DFT results

Nb4VCrC2N4 (Cm) | PET-OMat-S (machine-learned potential) | B<sub>0</sub>: 305 GPa
trigonal Zr<sub>4</sub>HfSe<sub>10</sub> (P-3m1), +2% uniaxial strain along [11-20] | rVV10 | average volume per atom: 26.3 A^3/atom
AlB2-type zirconium diboride (P6/mmm) | HSE12s | density of states N(E) averaged over approximately E<sub>F</sub> ± 0.4 eV: 0.092 states/eV per atom
LaNi2Ge2 (I4/mmm) | optB88-vdW | density of states N(E) averaged over approximately E<sub>F</sub> ± 0.2 eV: 0.815 states/eV per atom
tetragonal Al<sub>5</sub>PSb<sub>4</sub> (I-4), +1.2% biaxial strain in the (001) plane | DD-PBE0 | calculated VBM–CBM gap: 1.55 eV
orthorhombic NbTa<sub>2</sub>CN<sub>2</sub> (Imm2) | hybrid DFT (HSE06) | density of states N(E) averaged over approximately E<sub>F</sub> ± 0.4 eV: 0.173 states/eV per atom
tetragonal TiBaLi<sub>2</sub>O<sub>4</sub> (I-42m) | hybrid DFT (HSE06) | average volume per atom: 13.2 A^3/atom
Ru3Al (Fm-3m), on the lattice of Fe3Al | TM | density of states N(E) averaged over approximately E<sub>F</sub> ± 0.2 eV: 0.953 states/eV per atom | avg. Fermi velocity v<sub>F</sub>: 2.235 10⁵ m/s
rhombohedral ZnCuPtSr (R3m), +1.6% uniaxial strain along [1-100] | DFT (r2SCAN) | density of states N(E) averaged over approximately E<sub>F</sub> ± 0.2 eV: 0.359 states/eV per atom | avg. Fermi velocity v<sub>F</sub>: 6.588 10⁵ m/s | strain energy: 1.763 meV per atom | stress along the uniaxial loading direction (positive for tension): 1.592 GPa
BeTe (F-43m), +1.2% biaxial strain in the (110) plane | PET-OMAD-S (machine-learned potential) | average volume per atom: 22.5 A^3/atom
tetragonal RhMo<sub>2</sub> (I4/mmm) | hybrid DFT (HSE06) | density of states N(E) averaged over approximately E<sub>F</sub> ± 0.2 eV: 0.326 states/eV per atom | avg. Fermi velocity v<sub>F</sub>: 8.331 10⁵ m/s
triclinic AuSeH (P-1) | r²SCAN+D3(BJ) | crystal density: 7.301 g/cm^3 | average distance from each atom to its closest neighbor: 1.869 angstrom | cell length a: 3.672 angstrom | lattice constant b: 6.187 angstrom | c-axis length: 6.432 angstrom | Se-site bond length averaged over the 3 nearest neighbours: 2.464 angstrom
ZnTl2SnP4 (I-42m) | DFT (r2SCAN) (remark: without LO-TO splitting) | highest phonon wavenumber at q = 0 (without LO–TO splitting): 330 cm⁻¹
tetragonal CdZnS<sub>2</sub> (P-4m2) | DFT (r2SCAN) | average high-frequency dielectric constant: 5.500 | directionally averaged long-wavelength refractive index: 2.345
Ba2V2Se2OF2 (I4/mmm), +1.5% uniaxial strain along [100], other dimensions held | r²SCAN+D3(BJ) (remark: not the ground state) | highest spin magnetic moment among all atomic sites: 2.374 μB | strain energy: 2.068 meV per atom | stress along the uniaxial loading direction (positive for tension): 2.283 GPa
W (Pm-3n), -0.75% biaxial strain in the (001) plane | PET-OMat-S (machine-learned potential) | frequency of the lowest Γ-point optical mode (negative values denote imaginary frequencies): 100.3 cm⁻¹
rhombohedral B<sub>4</sub>PAsSb<sub>2</sub> (R3m) | DFT (r2SCAN) | electron effective mass m*: 0.31 m_e
cubic HgMg<sub>3</sub>O<sub>4</sub> (P-43m) | vdW-DF3-opt1 | electron effective mass m*: 0.22 m_e
MgRhPtAl (F-43m) | PET-OMat-S (machine-learned potential) | polycrystalline longitudinal sound velocity: 4.749 km/s | transverse sound velocity v<sub>t</sub> of the polycrystalline aggregate: 2.297 km/s | θ<sub>D</sub> from the mean sound velocity: 314.8 K
HgAlPSe (R3m) | DFT (r2SCAN) | crystal density: 5.810 g/cm^3 | average distance from each atom to its closest neighbor: 2.415 angstrom | cell length a: 4.019 angstrom | c-axis length: 20.68 angstrom | Hg-site bond length averaged over the 4 nearest neighbours: 2.635 angstrom
tetragonal Al<sub>2</sub>InAs<sub>3</sub> (I-4m2) | DFT (r2SCAN) (remark: without LO-TO splitting) | highest phonon wavenumber at q = 0 (without LO–TO splitting): 377 cm⁻¹
rhombohedral IrNaF<sub>6</sub> (R-3), +3% uniaxial strain along [1-100] | PBEsol+SOC | calculated VBM–CBM gap: 0.34 eV
tetragonal GaInLi<sub>2</sub>O<sub>4</sub> (I-4), at 12 GPa | DFT (r2SCAN) | average volume per atom: 10.5 A^3/atom
rhombohedral TiHfBS (R3m) | MACE-MPA-0 (machine-learned potential) | average volume per atom: 14.7 A^3/atom